Calculated properties

gaseous TeI⁺, triplet, cation of: tellurium monoiodide; ωB97X-D3(BJ); net atomic charge of tellurium in the Hirshfeld scheme 0.64 e; net atomic charge of iodine in the Hirshfeld scheme 0.36 e; spin population (Hirshfeld) of the tellurium atom 1.56; spin population (Hirshfeld) of the iodine atom 0.44
polar o-Hf0.5Zr0.5O2 with 6.25% of the cations replaced by Gd and 1.56% of the O sites left vacant as compensation, (111) epitaxial film, biaxial strain of +3%, alloy modelled by one Hf15Zr15Gd2O63 SQS, spatially uniform switching by oxygen transit through the metal planes, via Pbcm; r²SCAN (remark: the same calculation in r2SCAN+rVV10 missed its lab check; real films switch at far lower fields); homogeneous-switching coercive field from the path's steepest slope, forward 19.1 MV/cm; homogeneous-switching coercive field from the path's steepest slope, backward 17.7 MV/cm
Sc,F-codoped t-HfO2 (P42/nmc) with 12.5% Sc on the cation sublattice and 6.25% F on the anion sublattice, zero pressure, one Hf28Sc4O60F4 SQS; r2SCAN+rVV10 (remark: not checked against measurements; the tetragonal cell is distorted, and is tetragonal only on average); B_VRH 192 GPa; shear modulus (Voigt–Reuss–Hill average) 79 GPa
MgO (Fm-3m, no. 225), B at the O position, 1E20 defects/cm3 of charge +3, B shifted off its lattice site (interstitial-like, adjacent vacancy), phonon scattering by carriers not included; r2SCAN + T-matrix and Boltzmann transport (remark: this method missed its lab check on dopants that give free carriers; the defect's scattering is probably a little low); lattice thermal conductivity (LTC) at T = 200 K 48.8 W m-1 K-1; lattice thermal conductivity (LTC) at T = 400 K 27.4 W m-1 K-1; lattice thermal conductivity (LTC) at T = 600 K 19.0 W m-1 K-1
amorphous Si3N4 with 4.3×10¹⁴ cm⁻² NH2 and 4.3×10¹⁴ cm⁻² NH, reaction [C4H11N]* + MoO2Cl2 → [C4H11N]·MoO2Cl2 at a full inhibitor layer of butylamine (bound by BuNH2 → C4H11N*; 1.7 per nm²), 1.16 nm² periodic slab, gas held at 10 Pa; transition-state theory on rev-vdW-DF2//r2SCAN+rVV10 (remark: not checked against measurements; its edge-sharing tetrahedra may be unusually reactive; one patch of a glass that a learned potential made; the slab has a lower form; with estimated vibrations); Arrhenius-form activation energy for release of the gaseous product from the surface at 400 °C 0.97 eV; 400 °C desorption rate constant of the gaseous product, as log10(k/s⁻¹) 11.4
HfI3 (P63/mcm); rev-vdW-DF2 (remark: not checked against measurements; has imaginary modes); E_form (from solid Hf and I₂ gas) -1.16 eV atom⁻¹
free-standing ZrO2 slab (parent phase: monoclinic P21/c, orientation: (-111), cation layers: 5), per face and per 44 Å² cell: 2 O exchanged, each for 2 F; LDA on r2SCAN+rVV10 geometries (remark: not checked against measurements); surface energy (mean of both faces, relative to the crystal and free HF and H2O at 0 K) -0.25 J m⁻²; E_form referenced to monoclinic P21/c bulk and free molecular HF and H2O at 0 K -70.4 meV per cation; reaction energy ΔEr of the pristine film with HF, releasing H2O, per O replaced by 2 F (negative if favourable) -2.144 eV; absolute vacuum-level difference between the two surfaces 0.72 eV
gas-phase dissociation MoCp(OH)⁻ → Mo(OH) + Cp⁻; ωB97M-V//ωB97X-D3(BJ) (remark: not checked against measurements); reaction energy for dissociation at 0 K 2.64 eV
gas-phase DI channel e⁻ + NiHBr → 2e⁻ + NiH⁺ + Br; r2SCAN-D4//ωB97X-D3(BJ) (remark: not checked against measurements); thermochemical threshold Eth(0 K) 11.72 eV
W on Si's site in free-standing monolayer WSi2N4; r2SCAN+rVV10 (remark: such values missed their lab check); donor level (1+/0) above Ev 0.21 eV; donor level (1+/0) below Ec 2.04 eV; CTL (+1/0) w.r.t. vacuum -5.01 eV; acceptor level (0/1−) above Ev 1.87 eV; acceptor level (0/1−) below Ec 0.37 eV; CTL (0/-1) w.r.t. vacuum -3.34 eV
amorphous indium gallium zinc oxide with an atomic ratio of In:Ga:Zn = 3:1:2, In atom (bonded to 5 O; to 6 O without the defect; 2.47 Å from the defect) at an O vacancy holding one H (charge -1; as H on metal; the missing O was bonded to 3 In and 1 Zn; nearest metals Zn at 1.7 Å, In at 2.1 Å, In at 2.4 Å, In at 2.5 Å and In at 3.5 Å); LAK on r2SCAN geometries (remark: such values missed their lab check, which had only other elements; a learned potential made the glass; it may ionize in a larger cell; metals trap two of the electrons, and in HSE06 such forms are almost never as stable as charge +1); indium-115 quadrupolar coupling C_Q -91 MHz
diamond-cubic Ge (Fd-3m, no. 227), substitutional Y impurity, -1 charge state, Y displaced from the lattice site on relaxation, without phonon–carrier scattering; HSE06 (partly with r2SCAN force constants) + T-matrix and Boltzmann transport (remark: the same calculation in r2SCAN missed its lab check on dopants that give free carriers; from a small supercell, whose images affect the defect strongly; rough, as an atom is too loosely held to be harmonic); number density of defects degrading the 300 K lattice thermal conductivity by 10% 2.1e+18 per cm³; number density of defects degrading the 300 K lattice thermal conductivity by 50% 4.2e+19 per cm³